DFT results

## quartz (SiO₂) (No. 154), substitutional tellurium on the oxygen site, charge 0, atom: Si with 3 O at 1.61 to 1.62 Å and 1 Te at 2.40 Å, 2.4 Å from the defect
r2SCAN results
net Bader charge on Si in the ground state: 2.90 e
defect-induced change in the Bader charge on silicon: -0.33 e

## Si-I, hydrogen interstitial, net magnetization 0 μB (q = +1), 1 μB (q = 0)
DD-r²SCAN results
remark: one charge is never the lowest (negative U); such values missed their lab check
Franck–Condon shift dFC in charge state +1, from the geometry of charge state 0: 0.05 eV
S (q = +1, from the q = 0 geometry): 1.3
ħω_eff, charge state q = +1, along the +1/0 configuration coordinate: 35 meV
Franck–Condon shift dFC in charge state 0, from the geometry of charge state +1: 0.05 eV
S (q = 0, from the q = +1 geometry): 1.3
ħω_eff, charge state q = 0, along the +1/0 configuration coordinate: 34 meV

## ZnGaInO₄ (No. 10), substitutional selenium on the oxygen site, with an ordered cation distribution, O site with local environment 1 Ga + 3 In, mean neighbour distance 2.15 Å, net spin moment 1 μB when the charge is +3 and 0 μB when it is +2, in a metastable geometry when it is +2
DD-r²SCAN results
remark: it has rearranged away from the named sites; one charge is never the lowest (negative U); an unsure charge correction; such values missed their lab check
Franck–Condon shift dFC in charge state +3, from the geometry of charge state +2: 1.01 eV
Franck–Condon shift dFC in charge state +2, from the geometry of charge state +3: 1.88 eV

## RuCl₂(CO)₂* → RuCl₂(CO)* + CO* on Ru(0001) precovered with 5.9 N atoms/nm², lateral cell area: 1.02 nm²
optB88-vdW//rev-vdW-DF2 results
remark: the same calculation in rev-vdW-DF2 missed its lab check on clean surfaces' barriers; the barrier may be too high, as the path starts above the reactants' lowest state; the saddle has no imaginary mode on a rigid slab
intrinsic activation energy of the surface step, from the adsorbed reactant: 1.21 eV
coverage-induced shift of the transition-state energy from its clean-surface value, both relative to the gas phase: 2.21 eV

## monoclinic HfO₂, substitutional iron on the hafnium site, charge -1, spin 5/2, about C1 symmetry, nucleus: Hf with 7 O at 2.02 to 2.26 Å, 3.81 Å from the atom with the most spin
HSE06 results
remark: hardly checked against measurements for such a metal; the isotropic part lacks core polarization
principal component of A(¹⁷⁷Hf) with the smallest absolute value: 4.18 MHz
principal component of A(¹⁷⁷Hf) with the second-largest magnitude: 4.20 MHz
¹⁷⁷Hf HFC principal value Aii (greatest in magnitude): 5.20 MHz